DFT results

Calculations on SiBr3 in R-3 (at the lattice parameters of SiI3) with r2SCAN+D3(BJ) (remark: doubtful: two programs disagree under rev-vdW-DF2) yield an average electron effective mass of 1.30 m0. With r²SCAN, we obtain for W3VN4 in Fmm2 a cell volume per atom of 9.9 Å3/atom. Calculations on Cu2In3Si2 in C2/m with GGA-PBEsol (remark: doubtful) yield a density of states N(E) averaged over approximately E_F ± 0.2 eV of 0.354 states/eV per atom. With r²SCAN, we obtain for Ba3MgTa2Se9 in P-3m1 (remark: doubtful: the gap is so narrow that the bands may be inverted) an average electron effective mass of 0.23 m0. Calculations on Fe6PtPdAg2 in P4mm with EAM (force field) (remark: doubtful: it relaxed to a cell whose proportions differ from the given one's by over 8%) yield a bulk modulus K of 141 GPa. With r²SCAN, we obtain for ScCuPb in P-62m (under biaxial strain of -0.8% in the (10-10) plane) a density of states N(E) averaged over approximately E_F ± 0.2 eV of 0.174 states/eV per atom, an energy difference ΔE with respect to the unstrained lattice of 1.348 meV atom⁻¹ and a half-trace of the in-plane stress tensor (compression negative) of -1.243 GPa. Calculations on Hf3PtSe8 in P-3m1 (under biaxial strain of -4.5% in the (0001) plane) with rev-vdW-DF2 yield a cell volume per atom of 22.7 Å3/atom. Calculations on BaBiN3 in Pm-3m (at the lattice parameters of BaBiO3) with MACE-MPA-0 (machine-learned potential) yield a speed of sound (longitudinal, polycrystalline) of 4.237 km/s, a transverse sound velocity v_t of the polycrystalline aggregate of 2.334 km/s and a Debye temperature derived from elastic moduli of 299.3 K.